* orthorhombic Ga4InZn3Ca2 (C222, No. 21), point defect Zr_Ca, sublattice concentration 1/6: DFT-r2SCAN substitution energy 1.11 eV
* CoGa2 (Fddd), Ni substituting for Co, 1 in 12: DFT-HSE06 substitution energy -1.03 eV
* monoclinic Pd4Sc5Si6 (C2/m, No. 12), point defect Ti_Sc (12-fold site), sublattice concentration 1/10: DFT-r2SCAN substitution energy 0.64 eV
* monoclinic Rh3MgB (C2, No. 5), point defect Cu_Mg, sublattice concentration 1/6: r2SCAN+SOC (remark: doubtful: it includes the strain energy of another functional's geometry) substitution energy 1.38 eV
* kesterite-type ZnCu2GeS4, point defect Si_Zn, sublattice concentration 1/5: MACE-MPA-0 (machine-learned potential) substitution energy 1.54 eV
* Hf2ZrNbS8 (P3m1), Br substituting for S (site 1 of 8), 1 in 32: TM (remark: doubtful: it includes the strain energy of another functional's geometry) substitution energy 0.26 eV
* hexagonal Au2Nb (P6/mmm, No. 191), point defect Mn_Au, sublattice concentration 1/18: DFT-r2SCAN (remark: doubtful) substitution energy 0.11 eV
* cubic NbFeSr2O6 (Fm-3m, No. 225), point defect Ni_Fe, sublattice concentration 1/4: DFT-PBEsol (remark: not the ground state) substitution energy 0.99 eV
* Co3Si (P63/mmc), Ta substituting for Co, 1 in 18: DFT-r2SCAN substitution energy -0.13 eV
* geikielite (TiMgO3) (R-3, No. 148), point defect Na_Mg, sublattice concentration 1/8: MACE-MPA-0 (machine-learned potential) substitution energy 3.28 eV
* hexagonal TiB2, point defect Re_Ti, sublattice concentration 1/8: r2SCAN+SOC substitution energy 3.38 eV
* PdCo3SiGe3 (Cm), Cu substituting for Pd, 1 in 4: DFT-HSE06 (remark: doubtful: it includes the strain energy of another functional's geometry) substitution energy 1.06 eV
* trigonal HgCd3SeTe3 (P3m1, No. 156), point defect P_Te (next to 4 Cd), sublattice concentration 1/12: DFT-r2SCAN substitution energy 1.58 eV
* ecandrewsite (TiZnO3), point defect Ag_Zn, sublattice concentration 1/8: PET-OMat-S (machine-learned potential) substitution energy 3.32 eV
* In2GaAs2Sb (P-3m1), Ge substituting for Ga, 1 in 4: PET-OMat-S (machine-learned potential) substitution energy 0.25 eV
* tetragonal BiTi2 (I4/mmm, No. 139), point defect Sn_Bi, sublattice concentration 1/10: DFT-HSE06 (remark: doubtful: it includes the strain energy of another functional's geometry) substitution energy -0.29 eV
* RbMgCl3 (Pm-3m), Pb substituting for Mg, 1 in 7: PBEsol+D3 (remark: doubtful: it includes the strain energy of another functional's geometry) substitution energy 2.94 eV
* Zr5Te6 (P-3m1), Sc substituting for Zr (site 4 of 4), 1 in 15: DFT-PBEsol substitution energy -0.58 eV
* WMo3Se5Te3 (P1), I substituting for Te (next to 2 Mo and 1 W), 1 in 6: rVV10 (remark: doubtful: it relaxed to a cell whose proportions differ from the given one's by over 8%) substitution energy 0.62 eV
* CdZn5S2Se4 (P1), In substituting for Zn (site 5 of 5), 1 in 10: PET-OMat-S (machine-learned potential) substitution energy 1.04 eV
* fergusonite NbLuO4, point defect Se_O (3-fold site), sublattice concentration 1/16: r2SCAN+D3(BJ)-ATM substitution energy 5.72 eV
* cubic Ni4TiMg (F-43m, No. 216), point defect Cu_Ni, sublattice concentration 1/16: DFT-r2SCAN substitution energy 0.41 eV
* trigonal AlBa3Sb2O9 (P-3m1, No. 164), point defect N_O (next to 2 Sb), sublattice concentration 1/18: DFT-PBEsol substitution energy 3.43 eV
* trigonal Hf4S4SeTe3 (P3m1, No. 156), point defect La_Hf (next to 3 S and 3 Se), sublattice concentration 1/12: MS1 (remark: doubtful: it includes the strain energy of another functional's geometry) substitution energy -0.22 eV
* PdIn (Pm-3m), Be substituting for Pd, 1 in 16: PET-MAD-S 1.6 (machine-learned potential) substitution energy 2.10 eV
* orthorhombic Al3Ni (Pnma, No. 62), point defect Pt_Ni, sublattice concentration 1/8: PET-OMat-S (machine-learned potential) substitution energy -0.96 eV
* cubic Co2Np (Fd-3m, No. 227), point defect Au_Co, sublattice concentration 1/16: DFT-PBEsol (remark: doubtful) substitution energy 0.86 eV
* hexagonal InAuHf (P-6m2, No. 187), point defect Mg_In, sublattice concentration 1/12: DFT-HSE06 (remark: doubtful: it includes the strain energy of another functional's geometry) substitution energy 0.14 eV
* rhombohedral ScLiNa2Cl6 (R3, No. 146), point defect Cd_Na (site 2 of 2), sublattice concentration 1/6: DFT-HSE06 (remark: doubtful: it includes the strain energy of another functional's geometry) substitution energy 3.31 eV
* stibnite Sb2S3 (Pnma), B substituting for Sb (3-fold site), 1 in 24: rVV10 substitution energy 0.50 eV
* body-centered cubic V, point defect Sn_V, sublattice concentration 1/32: DFT-PBEsol substitution energy -0.42 eV
* trigonal MgBaAsH (P3m1, No. 156), point defect Se_As, sublattice concentration 1/9: r2SCAN+D3(BJ) substitution energy 0.15 eV